{"compound": "oxygen on the (111) face of silver subjected to -1% strain", "method": "BEEF-vdW (Quantum ESPRESSO)", "O adsorption energy at 1/4 ML coverage [eV]": -0.189, "change in work function at a coverage of 1/4 monolayer [eV]": 1.21}
{"compound": "Se replacing Si in the amorphous Ti0.50(Si,Ge)0.50 contact film on Si0.5Ge0.5 (site 37, 6 Ti and 1 Si neighbors, wide sample 9)", "method": "r²SCAN", "volume change on adding the dopant [Å^3]": 5.01, "residual energy after dopant removal [eV]": 0.0019, "absolute value of the volume change that persists after the dopant is removed [Å^3]": 0.12}
{"compound": "oxygen diffusion along O–Si⁴⁺–O around site 63 in a-SiO2 with an O vacancy (Si–O–Si bond angles of 127° and 147°)", "method": "HSE06 (CP2K, on relaxed structures)", "E_final − E_initial for the jump [eV]": -0.969, "diffusion barrier [eV]": 0.984}
{"compound": "Rh Σ11(113) GB with N segregated to interstitial site 1 in a 2× supercell", "method": "r²SCAN", "GB segregation energy E_seg per defect [eV]": -0.427, "boundary energy γ [J/m²]": 0.217, "GB excess volume [Å]": 0.336, "area-specific resistance [fΩ m²]": 0.2901}
{"compound": "indium dopant on germanium site 17 (surrounded by 5 Ti, 1 Ge and 3 Si) in an amorphous Ti0.50(Si,Ge)0.50 contact layer on Si0.5Ge0.5 (wide sample 3)", "method": "HSE06 + spin-orbit coupling", "impurity segregation energy from the bulk [eV]": -0.043, "electron barrier height shift [eV]": 0.0165}
{"compound": "(20-21) Ru grain boundary containing one O atom in each of interstitial voids 1 and 3", "method": "LDA (CP2K, unrelaxed, minimal basis)", "area-specific resistance [fΩ m²]": 0.4278}
{"compound": "S hop along Si(0)-Si(+1)-X (X = PH in place of O, Si(111)/SiO2 interface, model E, entry #21, r(Si-Si) = 2.38 Å, θ(Si-O-Si) = 127°)", "method": "PET-MAD (a learned potential)", "E_final − E_initial for the jump [eV]": 0.547, "diffusion barrier [eV]": 1.95}
{"compound": "Σ9(221) W with B_i at both GB sites 1 and 3", "method": "PET-MAD (a learned potential)", "GB segregation energy E_seg per defect [eV]": -2.92, "boundary energy γ [J/m²]": -0.382, "GB excess volume [Å]": 0.667}
{"compound": "insertion of SiHI into the H3Si–Cl bond", "method": "OrbMol (a learned potential, on PBE0 structures)", "E(separated reactants) − E(complex) [kJ mol⁻¹]": 27.26, "insertion barrier ΔE‡ [kJ mol⁻¹]": 11.34}
{"compound": "oxygen adlayer formed by exposing Pt(111) to 30 langmuirs of O2 at 400 K", "method": "PET-MAD (a learned potential)", "differential adsorption energy of atomic oxygen at the coverage reached [eV]": -0.794, "average E_ads of O [eV]": -1.58}
{"compound": "(10-15) grain boundary in Ru with interstitial C at site 2, substitutional C at the loose site and substitutional S at the tight site", "method": "r2SCAN (our DFT code, relaxing)", "GB segregation energy E_seg per defect [eV]": -1.06, "GB excess volume [Å]": 0.987, "area-specific resistance [fΩ m²]": 0.8884}
{"compound": "boron incorporated interstitially in an amorphous Ti0.50Si0.50 film contacting Si (site 3 of sample 11, with 1 titanium and 5 silicon neighbors)", "method": "PET-MAD (a learned potential, unrelaxed)", "impurity segregation energy from the bulk [eV]": -0.623}
{"compound": "substitutional P on Si site 6 (4 Ti and 3 Si neighbours) in plane 1 of the a-Ti0.50Si0.50/Si contact (wide sample 4)", "method": "a tunnelling model on r2SCAN (VASP, relaxed)", "log10(contact resistivity in ohm-cm²)": -9.33}
{"compound": "Al replacing Si in the amorphous Ti0.50(Si,Ge)0.50 contact film on Si0.5Ge0.5 (site 11, 7 Ti and 3 Si neighbors, wide sample 3)", "method": "HSE06 + spin-orbit coupling", "impurity segregation energy from the bulk [eV]": -1.20, "electron barrier height shift [eV]": 0.0284}
{"compound": "second structural variant of the Σ5 (100) twist boundary in molybdenum", "method": "LDA (Quantum ESPRESSO, on a learned potential's structure)", "boundary energy γ [J/m²]": 2.58}
{"compound": "silicon contacted by amorphous Ti0.50Si0.50 (sample 2) with In in place of Si at site 4 of plane 4 (4 neighboring Si atoms)", "method": "r2SCAN (VASP, relaxed)", "impurity segregation energy from the bulk [eV]": -0.708, "electron barrier height shift [eV]": 0.515, "volume change on adding the dopant [Å^3]": 6.85}